DFT results

Calculations on LuNbN₂ (P6₃/mmc, No. 194) (nonmagnetic calculation) with DFT (r2SCAN) yield an atomic volume of 12 Å3/atom. Calculations on YAgSb₂ (P4/nmm, No. 129) with DFT (r2SCAN) yield a shear modulus of 32 GPa and a Young's modulus E of 84 GPa. With DFT (r2SCAN), we obtain for Cu₃MnFeS₄ (I4̄2m, No. 121) an E_f of -0.5 eV/atom. Calculations on Pt₄B₃ (C2/m, No. 12) with DFT (r2SCAN) yield an atomic volume of 12 Å3/atom. Calculations on Y₂PtI₂ (P3̄m1, No. 164) with r²SCAN+rVV10 yield an E_f of -1.4 eV/atom. With hybrid DFT (HSE06), we obtain for Cd₃Hf₂O₇ (Cmc2₁, No. 36) an E_f of -2.3 eV/atom. With r²SCAN+U, we obtain for NaMn₂O₄ (P2/m, No. 10) (remark: the magnetic order is undecided) a maximum local moment m_max of 3.37 Bohr magnetons, a magnetic polarization J of 0.95 T and a FM stabilisation energy against the most favourable competing order of 0.0 meV per magnetic atom. Calculations on RaBaTi₂Se₆ (Pmc2₁, No. 26) (nonmagnetic calculation) with HSEsol yield a theoretical band gap of 0.4 eV. With DFT (r2SCAN), we obtain for Rh3Pb2Se2 (R-3m) an atomic volume of 20 Å3/atom. With r²SCAN+U, we obtain for Mn₃CrO₆ (Ibca, No. 73) a density of 4.98 g/cm3, a formation energy ΔEcp relative to the most competing phases of 40 meV atom⁻¹ and a density of states at the Fermi energy of 0.03 per eV per atom. With DFT (r2SCAN), we obtain for HfTi₂ (P6/mmm, No. 191) a bulk modulus B0 of 116 GPa. With DFT (r2SCAN), we obtain for Li₃MnFe₄O₈ (P1, No. 1) an E_f of -1.8 eV/atom.